First-principles data

polar orthorhombic HfO2 (space group Pca2_1, no. 29), pair made of C on the O site and Si on the Hf site, charge +2, at a 4-fold site of O, C1 symmetry, local vibrational mode: the highest of 3, shared by the defect's C and Si; HSE06 at r2SCAN's lattice (remark: its lab check passed, but had no case like this; the structure may be metastable in r2SCAN); vibrational wavenumber in the harmonic approximation using a cell with 96 sites and a single k point 988 1/cm